1. NbZn2 in P63/mmc: r2SCAN meta-GGA Vzz(Nb) -0.59 ×10²¹ V/m², asymmetry parameter of the electric field gradient at Nb 0.00, absolute value of the nuclear quadrupole coupling constant of niobium 4.56 MHz, highest zero-field quadrupole resonance frequency of the Nb nuclei 0.760 MHz
2. Chevrel-phase SrMo6Se8: r2SCAN meta-GGA absorptive part ε2 of the interband dielectric function averaged from 800 to 2500 nm 5.2
3. Li2InIO6 in R3: r2SCAN meta-GGA ΔHf -1.4 eV/atom
4. Rb2CrAgH6 in P-3m1: r2SCAN meta-GGA conduction-band effective mass 1.30 m_e
5. Ga2Al4O9 in P-3c1: r2SCAN meta-GGA n(O 2p) per atom summed over filled states 5.1, occupied O 2p band centre relative to the VBM -2.44 eV
6. Ni2ZnSn in Fm-3m: r2SCAN meta-GGA Drude plasma energy ħΩ_p 7.10 eV, Fermi velocity vF (rms) 7.86 ×10⁵ m/s, resistivity–mean free path product (ρλ) 7.73 ×10⁻¹⁶ Ω m²
7. Ca6CuAg5 in Cmmm: r2SCAN meta-GGA reflectance (λ = 450 nm) 47 %, reflectance (λ = 550 nm) 67 %, reflectance (λ = 633 nm) 69 %, reflectance (λ = 650 nm) 67 %
8. ScPd2Cu in P4/mmm: r2SCAN meta-GGA ΔHf -0.7 eV/atom
9. Rb3Pm2AcTe6 in C2/m: r2SCAN+rVV10 cell volume per atom 40 Å³/atom
10. Zr2NbAu in P4/mmm: r2SCAN meta-GGA density of states at the Fermi level with spin-orbit coupling 0.95 per eV per atom
11. Y12Ni6In in Im-3: r2SCAN meta-GGA bulk modulus B 60 GPa
12. Ir3InB in Pm-3m: r2SCAN meta-GGA avg. Bader charge (Ir) -0.40 e, avg. Bader charge (In) 1.11 e, avg. Bader charge (B) 0.09 e